Relaxed structures from a DFT study of the aqueous cleavage of the Si-O bond of Si(CH3)F2-OSiH3 (a cluster model of a low-k organosilicate) by HF; 3 further explicit waters

They can include metastable forms and fragments. Learned potentials proposed many of the starting structures.

The reactants' complex (1 C, 3 F, 13 H, 4 O and 2 Si atoms, singlet), relaxed in B3LYP-D4 in a continuum of water:
23
pbc="F F F"
C -1.705 -1.831 -0.436
Si 0.033 -1.718 -0.969
F 0.171 -0.744 -2.255
F 0.572 -3.13 -1.529
O 1.048 -1.198 0.156
Si 2.516 -1.022 0.899
F -2.531 1.639 -0.227
O -0.863 1.053 1.95
O 1.148 2.153 0.42
O -0.589 2.037 -1.606
H -2.076 -0.831 -0.164
H -2.333 -2.234 -1.245
H -1.789 -2.49 0.442
H 2.291 -0.352 2.197
H 3.099 -2.366 1.114
H 3.414 -0.217 0.041
H -0.367 1.239 -2.115
H -1.561 1.168 1.274
H -0.738 0.093 2.014
H 1.343 3.048 0.737
H 0.505 1.779 1.072
H 0.138 2.126 -0.925
H -1.728 1.797 -0.846

The products' complex (1 C, 3 F, 13 H, 4 O and 2 Si atoms, singlet), relaxed in B3LYP-D4 in a continuum of water:
23
pbc="F F F"
C -1.854 -0.964 -0.589
Si -0.957 -0.784 -2.158
F 0.372 -1.664 -2.286
F -0.553 0.713 -2.541
O 1.261 0.282 -0.134
Si 2.732 0.331 -0.886
F -1.858 -1.266 -3.396
O 0.785 -1.103 2.077
O -0.554 2.213 0.571
O -1.16 0.681 2.781
H -2.207 -2.002 -0.485
H -1.21 -0.714 0.263
H -2.728 -0.293 -0.588
H 3.729 1.066 -0.065
H 2.534 1.044 -2.168
H 3.248 -1.037 -1.139
H -1.278 2.205 -0.073
H -1.004 1.304 2.027
H 0.056 -0.525 2.42
H 0.112 1.578 0.215
H 1.131 -0.298 0.673
H 0.369 -1.96 1.898
H -0.966 1.194 3.58

An intermediate (1 C, 3 F, 13 H, 4 O and 2 Si atoms, singlet), relaxed in B3LYP-D4 in a continuum of water:
23
pbc="F F F"
C 0.486 -0.274 -3.032
Si 1.068 -0.227 -1.263
F 2.492 0.696 -1.603
F 2.045 -1.413 -0.656
O 0.551 0.962 -0.184
Si 1.296 2.37 0.287
F -0.291 -1.215 -0.748
O -0.396 -2.621 1.486
O -1.851 -0.953 2.646
O -1.98 0.777 0.845
H 0.547 -1.307 -3.412
H 1.074 0.374 -3.696
H -0.573 0.024 -3.089
H 2.594 2.106 0.948
H 0.375 2.994 1.268
H 1.481 3.301 -0.851
H -0.264 -2.157 0.622
H -1.237 -1.699 2.217
H 0.487 -2.692 1.885
H -2.733 -1.335 2.802
H -1.943 -0.194 1.913
H -2.151 1.671 1.183
H -1.079 0.812 0.432

An intermediate (1 C, 3 F, 13 H, 4 O and 2 Si atoms, singlet), relaxed in B3LYP-D4 in a continuum of water:
23
pbc="F F F"
C 2.373 1.641 -0.032
Si 0.85 1.576 1.01
F -0.623 1.813 0.332
F 0.884 3.127 1.628
O 0.593 -0.306 0.465
Si 0.386 -1.667 1.44
F 0.834 0.923 2.509
O 0.378 -0.724 -2.011
O -2.908 0.103 0.115
O -2.251 -1.2 -2.207
H 2.149 1.315 -1.059
H 3.122 0.942 0.374
H 2.806 2.65 -0.061
H 0.174 -2.793 0.505
H 1.604 -1.883 2.248
H -0.796 -1.485 2.308
H -2.129 0.666 0.273
H -2.548 -0.797 -1.353
H 0.585 0.073 -2.524
H -2.962 -0.47 0.896
H 0.516 -0.454 -0.566
H -0.593 -0.904 -2.165
H -2.445 -2.147 -2.124
